Calculated properties

Sc3TlB (Pm-3m), r2SCAN-relaxed structure | r²SCAN + spin-orbit coupling + Boltzmann transport with a constant relaxation time (remark: the same calculation in r2SCAN missed its lab check on Hall coefficients for a constant mean free path) | ordinary weak-field Hall coefficient at 295 K (negative if electron-like): 9.79 ×10⁻¹⁰ m³/C